Formula  Symmetry  System  Method  Calculated E_gap [eV]
Tl2BiP2S7  C2/c  -  vdW-DF3-opt2  1.9
ScSI  Pmmn  on the r2SCAN+rVV10 structure  HSE06 with spin-orbit coupling  2.5